Brittle cleavage along a (111) sheet of Li solutes occupying Al lattice sites in aluminium [Fm-3m] (3.63 Li atoms/nm² (1 per 4 primitive surface cells), charge-neutral supercell, cleaved between atomic layers 2.30 Å apart) was studied in DFT-r2SCAN (remark: this method missed its lab check), where its change in relaxed work of separation per Li atom (bulk-to-surface segregation energy, negative if embrittling) equals -0.26 eV and its relative change in relaxed cleavage energy compared with the pristine crystal equals -8.0 %. Within PBEsol on rescaled r2SCAN geometries, brittle cleavage along a (111) sheet of Li solutes occupying Rh lattice sites in elemental rhodium [Fm-3m] (4.0 Li atoms/nm² (1 per 4 primitive surface cells), charge-neutral supercell, cleaved between atomic layers 2.19 Å apart) (remark: the same calculation in r2SCAN missed its lab check; may be of another magnetic state) is found to have a change in relaxed work of separation per Li atom (bulk-to-surface segregation energy, negative if embrittling) of -0.45 eV and a relative change in relaxed cleavage energy compared with the pristine crystal of -5.9 %.